{"formula": "monoclinic Au₃SbSe₂S₂", "sg": "No. 5", "xc": "r2SCAN+rVV10", "heat of formation [eV atom⁻¹]": 0.02}
{"formula": "(001) monoclinic Ag₂HgSnTeS₃ surface", "sg": "No. 8", "xc": "r2SCAN+rVV10", "surface energy γ [J m-2]": 0.37}
{"formula": "trigonal SrGaSnH", "sg": "No. 156", "xc": "HSE06", "calculated electronic band gap [eV]": 0.90}
{"formula": "monoclinic Na₂MgSiO₄", "sg": "No. 7", "xc": "HSE06", "calculated electronic band gap [eV]": 5.64}
{"formula": "(011̄5) rhombohedral HfNb₂C₂ surface", "sg": "No. 166", "case": "slab: large", "xc": "RPBE", "Ead of H using RPBE [eV]": -1.31}
{"formula": "tetragonal Ba₂Nb₅O₉", "sg": "No. 123", "xc": "r2SCAN+rVV10", "modulus of elasticity in shear [GPa]": 119, "modulus of elasticity in tension [GPa]": 298}
{"formula": "B1 niobium carbide", "measured": "density = 7.82 g/cm³ (cubic, theoretical (fully dense)), cohesive energy = 1570 kJ/mol (B1)", "xc": "r²SCAN", "D_calc [g/cc]": 7.74, "cohesive energy [eV atom⁻¹]": 7.65, "total DOS at the Fermi energy [per eV per atom]": 0.35}
{"formula": "rhombohedral YBiO₃", "sg": "No. 161", "case": "interstitial aluminum (Alᵢ)", "xc": "r2SCAN, against HSE06's band edges", "deepest defect energy level (above the VBM or below the CBM, whichever is closer) [eV]": 1.50}
{"formula": "triclinic CuV₂O₆ (copper metavanadate)", "sg": "No. 2", "xc": "r2SCANh", "remark": "the magnetic order is undecided", "net magnetization [μ_B/atom]": 0.11}
{"formula": "rhombohedral Sc₂O₃ (scandium oxide)", "sg": "No. 167", "case": "interstitial sodium (Naᵢ)", "xc": "r²SCAN", "remark": "may include the filling of a band", "binding energy (BE) of one additional Na atom [eV]": -2.69, "voltage on addition of one Na atom [V]": -2.69}
{"formula": "orthorhombic Ag₂S (silver sulfide)", "sg": "No. 19", "measured": "Ag2S (α): formation enthalpy = -31.8 kJ/mol, or -0.1099 eV/atom (298 K)", "xc": "r2SCAN+rVV10", "heat of formation [eV atom⁻¹]": -0.11}
{"formula": "(111) Cu3Au-type TaIr₃ surface", "xc": "r²SCAN", "WF [eV]": 5.34}